DFT results

Co-Ni-Zn compound CoNi<sub>5</sub>Zn<sub>6</sub> (Cmmm), (0 1 0) slab, 11.6 Å thin film
functional: SOGGA
remark: doubtful: it includes the strain energy of another functional's geometry
surface energy: 2.0 J/m^2